Computed values

compound	symmetry	system	theory	remark	result
amorphous InGaZnO4 of low density (4.75 g/cm³)	-	O atom (bonded to 2 In and 2 Zn; 3.78 Å from the defect) at an O vacancy holding one H (charge -1; as H on metal; the missing O was bonded to 2 In, 1 Ga and 1 Zn; nearest metals Zn at 2.1 Å, Ga at 2.2 Å, In at 2.6 Å, Ga at 3.2 Å and In at 3.2 Å)	r²SCAN	not checked against measurements; a learned potential made the glass; it may ionize in a larger cell; metals trap two of the electrons, and in HSE06 such forms are almost never as stable as charge +1; includes a lasting rearrangement of the glass; without the cell's charged background, about 0.2 eV higher per unit of positive charge; with the core hole its sign may differ	ΔEB(O 1s, initial state) with respect to the pristine-film O average -0.09 eV; initial-state oxygen 1s core-electron binding energy minus that of the same atom without the defect 0.11 eV
clean Rh(111)	-	C atom (in C4MoO4; bonded to O and Mo, and to 3 Rh of the surface) of reacted Mo(CO)6 (split into C4MoO4 (on Rh) and 2 × CO (on Rh)), coverage 1.01 per nm²	r2SCAN+rVV10	other products may be lower	d_C-O 1.22 Å; d_C-Mo 2.67 Å; d_min(C_ads–Rh_surf) 2.00 Å; maximum C–Rh bond distance to the substrate 2.10 Å; vertical offset Δz from the highest non-H atom of the pre-adsorption surface 1.4 Å
amorphous In-Ga-Zn oxide (In:Ga:Zn = 2:1:1)	-	O atom (bonded to 2 In and 2 Zn; 3.90 Å from the defect) at an O vacancy holding two H (charge +2; as one H on metal and a hydroxyl; the missing O was bonded to 2 In and 2 Zn; nearest metals Zn at 1.9 Å, In at 2.2 Å, In at 2.2 Å, Zn at 2.6 Å and Zn at 3.5 Å)	r²SCAN	such values missed their lab check; a learned potential made the glass	¹⁷O quadrupole coupling C_Q (eQV_zz/h) 1.69 MHz; electric-field-gradient (EFG) asymmetry η 0.55
O_3≡Si• defect near the interface of SiO2 on the polar faces of 4H-SiC	-	4.6 Å into the amorphous SiO2 from interface 1, the Si face, (0001), of 4H-SiC against SiO2, total charge 0, reaction: Si-Cl + H2O → Si-OH + HCl	r²SCAN	one path at one site in one model; an end point may not be fully relaxed; a higher saddle may be missing; the path dips below its end; the products have a lower arrangement; not checked against measurements	reverse reaction barrier 1.25 eV
dissociative ionization of gaseous RuH by electron impact to give Ru + H⁺ + 2 e⁻	-	-	CCSD(T)//ωB97X-D3(BJ)	not checked against measurements; an atom's spin-orbit lowering may be too small	thermochemical threshold at 0 K 16.23 eV
the Σ3 (7 7 -11)/(-5 -5 13)[1-10] asymmetric tilt grain boundary in fcc Al	-	-	GGA-PBEsol	the same calculation in r2SCAN missed its lab check	GBE (grain boundary energy) 0.429 J/m²
amorphous oxide with a metal composition of In:Ga:Zn = 4:2:3	-	O atom (bonded to 3 In; 2.89 Å from the defect) at interstitial H (charge +1; as a hydroxyl; nearest metals Zn at 2.4 Å, In at 2.4 Å, In at 2.7 Å, In at 2.8 Å and In at 3.0 Å)	r²SCAN	such values missed their lab check; a learned potential made the glass	¹⁷O quadrupole coupling C_Q (eQV_zz/h) 3.91 MHz; electric-field-gradient (EFG) asymmetry η 0.85
adsorbed CH3F on Ir(111)	-	-	rev-vdW-DF2	-	ΔE_ZPE upon adsorption 0.02 eV; q_Bader(ads) -0.02 e; ΔΦ_ads at an area of 1.03 nm² per adsorbate -0.52 eV; highest unscaled harmonic adsorbate frequency ω_max 3044 1/cm
amorphous SiO2 surface with an OH density of 4.1 nm⁻²	-	reaction O-H* + Ru(PhEt)(Et-chd) → O-Ru(PhEt)(Et-chd·H)* (Ru(PhEt)(Et-chd) = (1-ethyl-1,4-cyclohexadiene)(ethylbenzene)ruthenium), 1.45 nm² cell	r2SCAN+rVV10	not checked against measurements; one patch of a glass that a learned potential made; the slab has a lower form	E(adsorbed products) − E(separated reactants) -1.47 eV
ordered Hf0.5Zr0.5O2	P-1, #2	Li_i center, an ordered alloy	DD-RSH-CAM	a lower state may be missing; the carriers may be the host's own; a further charge may be stable; this method missed its lab check	q_max (stable charge states) 1 e; minimum stable charge q_min 0.00 e
pre-reaction complex for the gas-phase abstraction reaction RuCl2(CO)3 + H → RuCl(CO)3 + HCl	-	doublet	ωB97X-D3(BJ)	-	relative entropy at 298 K and 1 bar (vs. separated reactants) -94.9 J/(mol K); d(Ru–H) of the additional bond between the reactants 1.59 Å; bond order (Mayer) of the additional Ru···H bonding interaction between the reactants 0.88; net charge of the first reactant fragment from Hirshfeld population analysis 0.06 e; net spin population on the first reactant fragment 1.00
the aqueous cleavage of the Si-O bond of C6H18O3Si3 (SMILES C[Si]1(C)O[Si](C)(C)[O:2][Si:1](C)(C)O1, between its mapped atoms) by OH⁻	-	3 further explicit waters, etchant at 1 mol/L, associative path	PBE0-D3(BJ)/SMD//B3LYP-D4	this method missed its lab check	Gibbs energy of activation at 25 °C taken as the largest increase from the reactants or any preceding minimum 74.0 kJ/mol; log10 of the per-bond transition state theory rate in s⁻¹ at 25 °C in 1 M etchant -0.2
P substituting for Sc at the Σ11 (113)[1-10] symmetric tilt grain boundary in L12 Al3Sc	-	substituting on the most open Sc site, one solute atom per 1.11 nm²	r²SCAN	not checked against measurements; the solute relaxes over 1 Å off that site	energy of the segregated solute minus that of the solute on a substitutional site in bulk Al3Sc -0.92 eV
N on S's site in free-standing monolayer GaS	-	-	r2SCAN+rVV10	not checked against measurements	formation energy of the neutral defect, referenced to N2 gas and α-S 2.26 eV
4-atom In cluster on the W(110) surface	-	unreacted with the surface	r2SCAN+rVV10	this method missed its lab check	energy of the heaped or upright form less the flat-lying form 1.15 eV
amorphous In-Ga-Zn oxide (In:Ga:Zn = 3:1:2)	-	O atom (bonded to 1 In, 2 Ga and 1 Zn; 3.15 Å from the defect) at an O vacancy (charge 0; the missing O was bonded to 2 In and 1 Ga; nearest metals In at 1.7 Å, In at 2.3 Å, Ga at 2.4 Å, Ga at 3.1 Å and Zn at 3.5 Å)	HSE06 on r2SCAN geometries	such values missed their lab check; a learned potential made the glass; it may ionize in a larger cell	¹⁷O quadrupole coupling C_Q (eQV_zz/h) -2.59 MHz